Computed values

According to DFT-PBEsol, Ge substituting for Si (next to 3 Co, 1 Ni and 6 Si) in CoNi2Si6 [P-3m1] (1 in 24) has a substitutional energy of 0.74 eV.

According to SCAN, substitutional indium on the magnesium site (16-fold site) in Al12 Mg16 Sc1 [I-43m] (sublattice concentration 1/16) (remark: doubtful: it includes the strain energy of another functional's geometry) has a substitutional energy of 0.02 eV.